Simulation summary

* franklinite (zinc ferrite): HSEsol E_f -1.74 eV atom⁻¹ [observed: formation enthalpy = -1179.1 kJ/mol (cubic, 298 K)]
* NbBO4 (I41/amd): r²SCAN E_f -2.80 eV atom⁻¹
* BiScO4 (Cmmm): HSE E_f -1.97 eV atom⁻¹
* Sc5Ni2Bi (I4/mcm): r²SCAN E_f -0.48 eV atom⁻¹
* BaHoAgSe3 (Cmcm): r2SCAN+rVV10 E_f -1.81 eV atom⁻¹
* SrLa2Bi2Mg3O12 (P1): r2SCANh E_f -2.47 eV atom⁻¹
* Ti3W13 (Amm2): r²SCAN E_f -0.05 eV atom⁻¹
* Sc5SnTe5 (C2/m): r2SCAN+rVV10 E_f -1.30 eV atom⁻¹